r²SCAN predicts that the (0 1 0) facet of monoclinic Os1 Pt7 Ru8 Sc15 V1 [Cm] has a surface energy σ of 1.95 J m-2. PBEsol predicts that the (4 0 1) facet of monoclinic B1 C1 La2 [C2/m] has a surface energy σ of 0.60 J m-2. r²SCAN gives the (1 2 2) facet of triclinic Ga3 S11 Te1 Y15 [P1] a surface energy σ of 0.72 J m-2. r²SCAN gives the (10-17) surface of RbKSn2O3 [R-3m] a surface energy σ of 0.41 J m-2. r²SCAN predicts that the (001) surface of NbMoN3 [Cmcm] has a surface energy σ of 1.37 J m-2. r²SCAN predicts that the (1 1 0) facet of cubic Co3 Si1 [Fm-3m] has a surface energy σ of 2.06 J m-2. r²SCAN predicts that the (2 1 0) facet of orthorhombic Pt1 Si1 Zr1 [Pnma] has a surface energy σ of 1.86 J m-2. PBEsol predicts that the (1 1 0) facet of tetragonal H4 Li4 Rh1 [I4/m] has a surface energy σ of 0.59 J m-2. r²SCAN+rVV10 predicts that the (30-31) facet of hexagonal Au1 Ba3 I5 [P-6m2] has a surface energy σ of 0.35 J m-2. r²SCAN gives the (0001) surface of WRe3C2 [P-6m2] a surface energy σ of 3.66 J m-2. r²SCAN gives the (112) surface of TiRu4Si5 [P4/mmm] a surface energy σ of 1.83 J m-2. r²SCAN predicts that the (1 -1 0) facet of triclinic In2 K1 O12 Ta3 Tl1 W1 [P-1] has a surface energy σ of 0.97 J m-2. r²SCAN predicts that the (1 0 2) facet of tetragonal Mn1 Nd1 O6 Ti2 [P42/nmc] has a surface energy σ of 1.42 J m-2. r²SCAN+rVV10 predicts that the (0001) facet of trigonal Ge10 Li1 Mo1 Se4 Te8 [P3m1] has a surface energy σ of 0.38 J m-2. r²SCAN+rVV10 gives the (0 1 0) facet of monoclinic ordered Sb2Te0.5Se2.5 [P21/c] a surface energy σ of 0.20 J m-2. r²SCAN+rVV10 predicts that the (1 0 3) facet of orthorhombic Ac3 P2 S1 [Immm] has a surface energy σ of 0.79 J m-2. r²SCAN predicts that the (102) surface of Rh2AlGe [P4/mmm] has a surface energy σ of 1.00 J m-2. r²SCAN gives the (2 2 1) facet of cubic Mg3 Pt1 [Pm-3m] a surface energy σ of 0.87 J m-2. r²SCAN predicts that the (11-23) surface of Mn4GeSi3 [R3] has a surface energy σ of 1.60 J m-2. r²SCAN+rVV10 gives the (0001) surface of Ti3Te2S4 [R-3m] a surface energy σ of 0.16 J m-2. r²SCAN predicts that the (0 0 1) facet of orthorhombic Co2 Ni1 Sn3 [Cmmm] has a surface energy σ of 1.01 J m-2. r²SCAN+rVV10 gives the (10-1) surface of TiS3 [P21/m] a surface energy σ of 0.38 J m-2. Experimentally, GaAs (F-43m) has a surface energy of 0.76 J/m² ((110) face, fracture surface energy). r²SCAN+rVV10 gives the (1 0 0) facet of orthorhombic gallium monoarsenide [Pnma] a surface energy σ of 0.43 J m-2. r²SCAN gives the (20-21) facet of hexagonal Al3 N4 Ta1 [P63mc] (remark: may be polar) a surface energy σ of 2.28 J m-2.